Computed values

| Crystal | Symmetry | System | Theory | Surface energy γ [J/m²] |
|---|---|---|---|---|
| FeNi2 | C2/m, no. 12 | (310) surface plane, FeNi2-terminated, with FeNi2 beneath | r²SCAN | 2.21 |